First-principles data

ωB97M-V/SMD//B3LYP-D4 run on first transition state for In-N bond cleavage by F⁻ in the InN cluster model In(OH)2(H2O)-NHIn(OH)2(H2O) in water, 3 further explicit waters, etchant at 1 mol/L, a path on which the metal first binds the new group; at this point: In-F forms finished: forming-bond In–F Wiberg index = 0.10